Calculated properties

A neutral Rb vacancy in CsRbSn2O3 (space group R-3m) (28-atom cell, from the pure elements) was studied in PBEsol, where its defect formation energy equals 2.6 eV.
Within PET-OMat-S (machine-learned potential), LaYAg2 (space group #123) is found to have a bulk modulus of 56 GPa.
A Cd substitutional on Si (Cd(Si)) in 3C-silicon carbide (space group #216) (site fraction 1/27) was studied in HSE06, where its substitution energy equals 6.6 eV.
Within r²SCAN, a Bi substitutional on Te (Bi(Te)) (site 2 of 3) in ordered CdSe0.25Te0.75 (space group #7) (site fraction 1/12) is found to have a substitution energy of 2.0 eV.
A (010)-oriented surface of K5AuCl4 (space group #12) (6.7 Å thick film) was studied in r2SCAN+rVV10, where its electron affinity equals 1.2 eV.
Within r²SCAN, a neutral O vacancy in BaOsBiO6 (space group P312) (27-atom cell) is found to have a largest shift of a host atom of 0.830 Å.
Within LDA, a (100)-oriented surface of Ni6SnTeSe (space group #107) (7.4 Å thick film) is found to have a calculated band gap of 0.0 eV.
Ti6Ga2C (space group P-62m) was studied in LDA, where its density of states within about 0.4 eV of the Fermi level equals 0.950 states/eV per atom.